orthorhombic LiBO2 (space group Cmc21, no. 36)
functional: r²SCAN, harmonic
min ω_opt(Γ) (r2SCAN, < 0 if imaginary): 70 cm^-1
highest Γ-point phonon frequency without LO-TO splitting (r2SCAN): 1496 cm^-1
lowest cell-doubling phonon frequency (r2SCAN, negative if imaginary): -22 cm^-1
softest unstable phonon frequency calculated with the r2SCAN functional (negative, or 0 if there is none): -22 cm^-1
highest phonon frequency calculated with r2SCAN: 1602 cm^-1

Rh2As (space group Fm-3m)
functional: r²SCAN, harmonic
min ω_opt(Γ) (r2SCAN, < 0 if imaginary): 220 cm^-1
highest Γ-point phonon frequency without LO-TO splitting (r2SCAN): 243 cm^-1
lowest cell-doubling phonon frequency (r2SCAN, negative if imaginary): 115 cm^-1
softest unstable phonon frequency calculated with the r2SCAN functional (negative, or 0 if there is none): 0 cm^-1
highest phonon frequency calculated with r2SCAN: 268 cm^-1
average phonon frequency (r2SCAN): 183 cm^-1